Co<sub>2</sub>TaGa (Fm-3m) was studied in r2SCAN, where its max. atomic moment equals 1.16 μB, its saturation magnetisation μ_0M_s equals 0.45 T, its absolute DOS spin polarization at E<sub>F</sub> equals 100 % and its lowest energy among non-FM spin configurations, referenced to FM equals 131 meV per magnetic atom.
Within r2SCAN, half-Heusler MnIrSn is found to have a max. atomic moment of 3.90 μB, a saturation magnetisation μ_0M_s of 0.00 T, an absolute DOS spin polarization at E<sub>F</sub> of 0.00 % and a lowest energy among non-FM spin configurations, referenced to FM of -175 meV per magnetic atom.
Within PBEsol, CsSc<sub>2</sub>ZrTe<sub>2</sub> (P4/mmm) is found to have a max. atomic moment of 0.48 μB, a saturation magnetisation μ_0M_s of 0.00 T, an absolute DOS spin polarization at E<sub>F</sub> of 0.00 % and a lowest energy among non-FM spin configurations, referenced to FM of -13 meV per magnetic atom.
Within r2SCAN, Sr<sub>3</sub>Ge<sub>2</sub> (P4/mbm) (remark: the magnetic order is undecided) is found to have a max. atomic moment of 0.05 μB, a saturation magnetisation μ_0M_s of 0.02 T and an absolute DOS spin polarization at E<sub>F</sub> of 57 %.
CoCrO<sub>4</sub> (cobaltous chromate) (R-3) was studied in r²SCAN+U+rVV10, where its max. atomic moment equals 2.45 μB, its saturation magnetisation μ_0M_s equals 0.00 T and its lowest energy among non-FM spin configurations, referenced to FM equals -17 meV per magnetic atom.
VCrC<sub>2</sub> (R-3m) was studied in r2SCAN, where its max. atomic moment equals 1.74 μB, its saturation magnetisation μ_0M_s equals 0.00 T, its absolute DOS spin polarization at E<sub>F</sub> equals 0.00 % and its lowest energy among non-FM spin configurations, referenced to FM equals -15 meV per magnetic atom.
Within r2SCAN, Zr<sub>26</sub>Pd<sub>27</sub>Sn<sub>25</sub> (R3) (remark: the magnetic order is undecided) is found to have a max. atomic moment of 0.12 μB, a saturation magnetisation μ_0M_s of 0.01 T and an absolute DOS spin polarization at E<sub>F</sub> of 95 %.
ScFeSi2 (Pbam) was studied in r2SCAN, where its max. atomic moment equals 1.88 μB, its saturation magnetisation μ_0M_s equals 0.00 T, its absolute DOS spin polarization at E<sub>F</sub> equals 0.00 % and its lowest energy among non-FM spin configurations, referenced to FM equals -15 meV per magnetic atom.